{"compound": "NiZnSe2", "space_group": "R-3m", "system": "Ga substituting for Zn, under -1.6% of biaxial strain in the (0001) plane ({111} on the underlying cubic axes), 1 in 7", "method": "r²SCAN", "density of states within about 0.4 eV of the Fermi energy [states/eV per atom]": 0.605}
{"compound": "orthorhombic ZrTaIr2Si2", "space_group": "#31", "system": "neutral Si on the Ir site (SiIr) (site 2 of 2), 24-atom host supercell", "method": "r²SCAN+SOC", "density of states within about 0.4 eV of the Fermi energy [states/eV per atom]": 0.389}
{"compound": "hexagonal Ti2P", "space_group": "#189", "system": "neutral Ti monovacancy (VTi) (11-fold site), 27-atom host supercell", "method": "LDA", "remark": "doubtful", "density of states within about 0.4 eV of the Fermi energy [states/eV per atom]": 0.713}
{"compound": "rhombohedral CuZnSe2", "space_group": "#160", "system": "neutral Se monovacancy (VSe) (next to 3 Cu and 1 Zn), 28-atom host supercell", "method": "GGA-PBE", "density of states within about 0.4 eV of the Fermi energy [states/eV per atom]": 0.424}
{"compound": "trigonal Sn4S3Se4Te", "space_group": "#156", "method": "LDA", "density of states within about 0.4 eV of the Fermi energy [states/eV per atom]": 0.166}
{"compound": "trigonal Sr3Zr2RuO9", "space_group": "#164", "method": "GGA-PBEsol", "density of states within about 0.4 eV of the Fermi energy [states/eV per atom]": 0.208, "DOS spin polarization near E_F [%]": -65.84, "G_Hill [GPa]": 87.69, "Young's modulus E in the Hill approximation [GPa]": 225.3, "single-crystal elastic constant C11 [GPa]": 287.8, "single-crystal elastic constant C12 [GPa]": 109.6}
{"compound": "rhombohedral LiRhF6", "space_group": "#148", "method": "GGA-PBE", "remark": "doubtful", "density of states within about 0.4 eV of the Fermi energy [states/eV per atom]": 0.501, "DOS spin polarization near E_F [%]": -83.31}
{"compound": "tetragonal Na2BaNBr", "space_group": "#123", "method": "RPBE", "density of states within about 0.4 eV of the Fermi energy [states/eV per atom]": 0.209}
{"compound": "rhombohedral Ta3Nb2C5", "space_group": "#166", "method": "GGA-PBE", "density of states within about 0.4 eV of the Fermi energy [states/eV per atom]": 0.328}
{"compound": "W3MoTe4Se4", "space_group": "Pm", "method": "PBE+D3(BJ)", "density of states within about 0.4 eV of the Fermi energy [states/eV per atom]": 0.278, "W3MoTe8–W3MoSe8 mixing energy (Pm endmembers as reference) [meV/atom]": -9.719}
{"compound": "monoclinic WCrB8", "space_group": "#12", "system": "neutral B monovacancy (VB) (site 1 of 4), 30-atom host supercell", "method": "GGA-PBE", "density of states within about 0.4 eV of the Fermi energy [states/eV per atom]": 0.260}
{"compound": "trigonal Ta5VC6", "space_group": "#164", "method": "GGA-PBE", "density of states within about 0.4 eV of the Fermi energy [states/eV per atom]": 0.364}
{"compound": "monoclinic W2MoGeSi5", "space_group": "#8", "system": "neutral Mo on the W site (MoW) (next to 3 Ge and 7 Si), 27-atom host supercell", "method": "AM05", "density of states within about 0.4 eV of the Fermi energy [states/eV per atom]": 0.140}
{"compound": "monoclinic Hf5ZrTiN7", "space_group": "#8", "method": "r²SCAN", "density of states within about 0.4 eV of the Fermi energy [states/eV per atom]": 0.317}
{"compound": "monoclinic In2AlN2As", "space_group": "#6", "method": "GGA-PBE", "density of states within about 0.4 eV of the Fermi energy [states/eV per atom]": 0.110}
{"compound": "rhombohedral In2GaAlSe6", "space_group": "#146", "method": "GGA-PBEsol", "remark": "doubtful", "density of states within about 0.4 eV of the Fermi energy [states/eV per atom]": 0.025}
{"compound": "hexagonal NiCu", "space_group": "#187", "method": "GGA-PBEsol", "density of states within about 0.4 eV of the Fermi energy [states/eV per atom]": 1.188, "DOS spin polarization near E_F [%]": -13.02}
{"compound": "trigonal Nb2W2S5Se3", "space_group": "#156", "system": "neutral S on the W site (SW) (next to 3 S and 3 Se), 36-atom host supercell", "method": "LDA", "remark": "doubtful", "density of states within about 0.4 eV of the Fermi energy [states/eV per atom]": 0.470}
{"compound": "hexagonal close-packed Li", "system": "W substitutional (WLi), 1 of 48 replaced", "method": "LDA", "density of states within about 0.4 eV of the Fermi energy [states/eV per atom]": 0.504}
{"compound": "δ3-MoN", "method": "LDA", "density of states within about 0.4 eV of the Fermi energy [states/eV per atom]": 0.398}
{"compound": "tetragonal SrLaCuO4", "space_group": "#107", "system": "N substituting for O (NO) (next to 1 Cu and 1 La), 25% N-doped", "method": "GGA-PBEsol", "density of states within about 0.4 eV of the Fermi energy [states/eV per atom]": 0.458}
{"compound": "monoclinic PtNi3Si4", "space_group": "#6", "system": "Au substituting for Ni (AuNi) (site 2 of 3), 16.7% Au-doped", "method": "r²SCAN", "density of states within about 0.4 eV of the Fermi energy [states/eV per atom]": 0.291}
{"compound": "orthorhombic W2TaMo", "space_group": "#40", "method": "r²SCAN", "density of states within about 0.4 eV of the Fermi energy [states/eV per atom]": 0.656, "WMo–WTa mixing energy (Ama2 endmembers as reference) [meV/atom]": 9.214}
{"compound": "tetragonal LaAc", "space_group": "#123", "method": "GGA-PBEsol", "density of states within about 0.4 eV of the Fermi energy [states/eV per atom]": 1.645}